Calculated properties

According to DFT (PBEsol), polar orthorhombic (Pca21) HfO2 with La on 6.25% of the cation sites and Nb on 6.25% of the cation sites (stress-free, one quasi-random Hf28La2Nb2O64 cell, lowest unconstrained path found for polarization reversal in 32 formula units) (remark: not checked against measurements) has a ferroelectric switching energy barrier of 40.4 meV per formula unit.
At the r2SCAN + Landauer transport level, B at the Σ5 (210)[001] symmetric tilt grain boundary in fcc Ir (interstitial, 3.03 solute atoms per nm²) (remark: this method missed its lab check on pure metals' clean boundaries; may not be converged) shows an added area-specific resistance vs. the undoped boundary of 0.016 fΩ m², a resistance-area product of 0.471 fΩ m², a mean reflection coefficient for electrons of 49.1 % and a G/A (Landauer) of 1.043 ×10¹⁵ S/m².
According to rev-vdW-DF2, an adatom of H on free-standing monolayer MoS2 (2H) under 2% biaxial compression (remark: such values missed their lab check) has a charge-state transition level (+/0) referenced to the VBM of 0.89 eV, a donor ionization energy (+/0) of 0.92 eV, a defect level ε(+1/0) with respect to the vacuum level of -5.17 eV, an acceptor ionization energy (0/-) of 1.59 eV, a charge-state transition level (0/-) under the CBM of 0.22 eV and a defect level ε(0/-1) with respect to the vacuum level of -4.48 eV.
At the r2SCAN with semicore states level, an O atom (bonded to 1 In, 1 Ga and 2 Zn at 1.93 to 2.16 Å) in a-InGaZnO4 (defect-free, melt-quenched sample 6) (remark: such values missed their lab check; a learned potential made the glass) shows an oxygen-17 quadrupolar coupling C_Q of -1.08 MHz.
At the r2SCAN + transition-state theory level, O-site vacancy in amorphous quaternary In–Ga–Zn–O, In:Ga:Zn = 3:1:1 (remark: a learned potential made the glass; not checked against measurements) shows a σ_Ea of the defect diffusion coefficient over samples, charge +2, 100 to 400 °C of 0.26 eV.
At the r2SCAN-D4//ωB97X-D3(BJ) level, gaseous Ir(EtCp) (remark: strong spin-orbit coupling is left out) shows a singlet–triplet energy difference (singlet minus triplet) of 25.7 kJ mol⁻¹.
At the r2SCAN+rVV10 level, barium-doped ZrO2, monoclinic P21/c polymorph, 3.12% cation-site substitution, 1.56% of O sites vacant as compensation (polar-phase (001) in-plane lattice, ε_∥ = -3%, this phase in its lowest-energy epitaxial orientation, single quasirandom Zr31BaO63 supercell) (remark: not checked against measurements) shows a shortest pseudocubic lattice parameter of 4.910 Å, an intermediate pseudocubic lattice parameter of 5.133 Å and a long-axis lattice parameter of the pseudocubic cell of 5.408 Å.
At the one-shot HSE06 on r2SCAN+rVV10 orbitals and geometries level, a free-standing (110) slab of polar orthorhombic (Pca21) ZrO2 with 8 cation layers (polar along c, each face carrying 4 H2O per 37 Å² surface cell) (remark: this method missed its lab check; some molecules are loosely bound and turn easily; sensitive to the arrangement of H; the k-mesh can miss a band edge) shows a bulk-referenced ionization potential (average of the two surfaces) of 7.55 eV.